* monoclinic Cd2Sn2PSb3 (C2, no. 5), substitutional Pb impurity at the Sn site (PbSn), 1 in 8: PET-OMat-S (machine-learned potential) ΔE_sub 0.47 eV